Simulation summary

hybrid DFT (HSE06) predicts that a Se substitutional on O (SeO) in Ag2AsOF5 in Imm2, orthorhombic (1 in every 4 substituted) has a calculated widest band gap in the vicinity of the Fermi level of 2.409 eV and a calculated energy gap between occupied and unoccupied states of 2.409 eV.